DFT results

We ran GGA-PBE on Al₂Cd (100) (space group I4/mmm, no. 139) (slab thickness = 6.1 Å) and found that its calculated electronic band gap is 0.00 eV. We ran GGA-PBE on Li₃AgBe₄P₄ (space group I4mm, no. 107) and found that its lattice parameter a is 5.136 Å and its lattice parameter c is 12.30 Å. When a neutral aluminum-on-arsenic antisite defect (site 2 of 6) in Ga₅AlAs₆ (space group P3m1, no. 156) (36-atom cell, μi = μi(pure element)) is calculated with LDA (remark: doubtful: it includes the strain energy of another functional's geometry), the E_f is 2.27 eV. When calcium chloride (111) (space group Fm3̄m, no. 225) (slab thickness = 7.6 Å) is calculated with GGA-PBE, the calculated electronic band gap is 5.18 eV. Measurements on bulk CaCl2 (Pnnm) find a band gap of 10.5 eV (single crystal, XPS and quantum yield). When a neutral Sb vacancy in Li6SbBi (space group R-3m) (under -0.5% of biaxial strain in the (0001) plane ({111} on the underlying cubic axes), 32-atom cell, from the pure elements) is calculated with GGA-PBEsol, the E_f is 3.42 eV. When PdNi₂ (space group I4/mmm, no. 139) is calculated with LDA, the DOS within ~0.2 eV of EF is 1.789 states/eV per atom, the mean carrier speed at the Fermi energy is 2.376 10⁵ m/s, the degree of spin polarisation around EF is -77.98 % and the maximum spin magnetic moment on a single atom is 0.704 μB. We ran PBE+D3(BJ) on a lanthanum-on-barium substitution in cubic perovskite barium stannate (1-in-8 replacement) (remark: doubtful: it includes the strain energy of another functional's geometry) and found that its ΔE_sub is -0.96 eV. We ran GGA-PBEsol on Ru₂GeSi (space group P2₁, no. 4) and found that its lattice parameter a is 4.757 Å, its unit-cell parameter b is 4.764 Å, its lattice parameter c is 4.771 Å, its mass per unit volume is 9.303 g cm⁻³, its average nearest-neighbor distance is 2.416 Å and its lattice parameter β (conventional cell) is 90.89 degrees.